Calculated properties

Crystal	Space group	Case	Theory	Remark	Result
Si(100)-(2×1), with one H on each dimer atom	-	reaction Si-H* + La(iPrCp)3 → Si-La(iPrCp)2* + iPrCpH (ligand exchange on a hydrogen-ended surface), 1.18 nm² cell	rev-vdW-DF2//r2SCAN+rVV10	not checked against measurements	reactant adsorption energy (negative if bound) -1.03 eV; ΔE from infinitely separated reactants to infinitely separated products 0.59 eV; net energy change from isolated reactants to isolated products at the most favorable site examined 0.48 eV; reaction energy ΔEr before product desorption, referenced to the separated reactants 0.02 eV; E_des of the gas-phase product 0.57 eV
Ga–As bond oxidation in Ga(OH)2(H2O)-AsH2 (GaAs cluster model) by aqueous H2O2	-	multistep oxidation, 1 extra explicit water, 1 M etchant	PBE0-D3(BJ)/SMD//B3LYP-D4	this method missed its lab check; the change with temperature is unreliable; B3LYP-D4 and ωB97M-V disagree, so the saddle may be misplaced; the metal has fewer neighbors than in many solids, so may react far more easily than its film; the metal may hold too few waters; ωB97M-V's barriers on metals are below measured ones	log10(k_Eyring/s⁻¹) per bond at 80 °C with 1 mol/L etchant -3.1
bulk diffusion of Sn in fcc Rh	-	-	r²SCAN	this method missed its lab check	relative energy of substitutional Sn, referenced to the most stable Sn state there 0.00 eV; energy difference between the substitutional Sn–vacancy pair on Rh sites and the most stable state of Sn there 1.50 eV
α-cristobalite SiO2(101) at a hydroxyl coverage of 4.9 nm⁻² (one OH per silanol Si)	-	reaction O-BF2* + H2O → O-BF(OH)* + HF (co-reactant's ligand exchange; following O-H* + BF3 → O-BF2* + HF; the grafted B is bonded to one O of the surface), 1.63 nm² surface cell	transition-state theory on HSE06-D3(BJ)//r2SCAN+rVV10	r2SCAN+rVV10 missed its lab check on barriers; the products lie above the transition state	log10 k for the surface reaction of the adsorbed reactant (k in s⁻¹, 300 °C) 6.1; log10 k for the surface reaction of the adsorbed reactant (k in s⁻¹, 400 °C) 7.1
pre-reactive complex for the silylation reaction InF3 + Si2Cl6 → In(SiCl3)F2 + SiCl3F in the gas phase	-	2S+1 = 1	ωB97M-V//ωB97X-D3(BJ)	not checked against measurements	H − H(separated reactants) at 298 K -56.6 kJ/mol
reaction Ir(C2H4)2(acac)* → Ir(C2H4)(acac)* + C2H4* on Ir(111) precovered with 7.4 Si per nm²	-	1.61 nm² cell, acac: acetylacetonate	harmonic transition-state theory on r2SCAN+rVV10//rev-vdW-DF2	the same calculation in rev-vdW-DF2 missed its lab check on clean surfaces' barriers; the surface itself rearranges; may be too fast, as any rise to the separated fragments isn't counted	log10 k_fwd (s⁻¹) at 200 °C 2.0; log10 k_fwd (s⁻¹) at 300 °C 4.0; log10 k_fwd (s⁻¹) at 400 °C 5.4; log10 of the reaction probability per gas-surface collision at 300 °C 0.0
a free-standing (011) film of 8 cation layers cut from antipolar orthorhombic (Pbca) HfO2	-	indexed on a 10.0 × 5.2 × 5.0 Å cell, with 6 H2O taken up on each face per 72 Å² cell	r2SCAN+rVV10	the same calculation in HSE06 missed its lab check; some molecules are loosely bound and turn easily; sensitive to the arrangement of H; the k-mesh can miss a band edge	bulk-referenced ionization potential (average of the two surfaces) 6.17 eV
silicon carbodiimide nitride	Aea2	point defect Sn_C	DD-RSH-CAM	-	(+1/0) level relative to the valence band maximum 1.76 eV; (+1/0) level's depth below the conduction band minimum 5.70 eV; (0/−1) level relative to the valence band maximum 3.55 eV; (0/−1) level's depth below the conduction band minimum 3.91 eV; (−1/−2) level relative to the valence band maximum 4.64 eV; (−1/−2) level's depth below the conduction band minimum 2.81 eV